Calculated properties

Formula; Symmetry; System; Theory; Remark; Result
TiSHBr; R3m; -; DFT-LDA; -; conduction-band effective mass 1.30 m_0
Ge3Pb2C3; P-6m2; -; r²SCAN+rVV10; -; "mass per unit volume 6.139 g/cm^3; mean nearest-neighbour distance 2.226 angstrom; unit-cell edge length a 3.851 angstrom; average distance from the Pb site to its 3 nearest neighbors 2.223 angstrom"
VWFe₂Co₈ intermetallic; P4̄m2; -; MACE-MPA-0 (machine-learned potential); -; average volume per atom 11.8 A^3/atom
Cs2HfF4Cl2; C2/m; -; PET-MAD-S 1.6 (machine-learned potential); -; bulk modulus B_0 15 GPa
barium silver aluminum telluride BaAg₂AlTe₄; I4̄2m; lattice fixed to that of BaAg₂AlSe₄; r²SCAN+SOC; -; N(E) within ~0.2 eV of E_F 0.297 states/eV per atom
PS3F; Pc; +1.2% biaxial strain in the (100) plane; DFT-LDA; -; theoretical band-gap energy 2.12 eV
iron nickel silicide Fe₂NiSi; P4/mmm; -; DFT-LDA; -; "N(E) within ~0.2 eV of E_F 0.792 states/eV per atom; ⟨v_F⟩ 2.163 10⁵ m/s; spin polarisation near the Fermi level -58.23 %; largest on-site spin moment 1.883 μ_B"
neptunium sulfide NpS₂; P4/nmm; -; GGA-PBEsol; -; "unit-cell edge length a 3.856 angstrom; unit-cell edge length c 7.457 angstrom; mass per unit volume 9.020 g/cm^3; mean nearest-neighbour distance 2.757 angstrom"
HfTa6P4; P-6m2; -; HSE; -; lowest optical-branch frequency at the BZ center (negative for an imaginary mode) 17.18 cm⁻¹
BeNa₂SiTeSe₃; P1; -; GGA-PBEsol; -; "mass per unit volume 3.788 g/cm^3; mean nearest-neighbour distance 2.423 angstrom; unit-cell edge length a 6.289 angstrom; cell length b 6.425 angstrom; unit-cell edge length c 6.506 angstrom; average distance from the Na site to its 4 nearest neighbors 2.973 angstrom"
Cs3SO4Cl; P-43m; -; GGA-PBEsol; without LO-TO splitting; highest phonon wavenumber at q = 0 (without LO–TO splitting) 1006 cm⁻¹
C₁₆H₁₁BrO; P2₁/c; at a pressure of 0.5 GPa; HSE06+D3; -; "unit-cell edge length a 9.037 angstrom; cell length b 8.013 angstrom; unit-cell edge length c 17.41 angstrom; mass per unit volume 1.688 g/cm^3; mean nearest-neighbour distance 1.176 angstrom; shortest O–X distance (X in the first shell) 1.214 angstrom"
Ni7AlGe2; I4/mmm; +1.5% biaxial strain in the (001) plane; r²SCAN; -; "N(E) within ~0.2 eV of E_F 0.401 states/eV per atom; ΔE vs. the undeformed cell 2.620 meV/atom; mean in-plane stress σ_∥ (positive = tensile) 2.368 GPa"
C₇H₁₀O₅; P2₁; at a pressure of 3 GPa; MS-PBEl; doubtful; harmonic average of the effective mass of holes over crystal directions 6.797 m_0
Hg₃Zn₃SSe₅; P3m1; -; GGA-PBEsol; -; average volume per atom 25.0 A^3/atom
lutetium scandium oxide Lu₂ScO₂; I4/mmm; lattice fixed to that of Lu₂BiO₂; SOGGA; -; N(E) within ~0.2 eV of E_F 1.159 states/eV per atom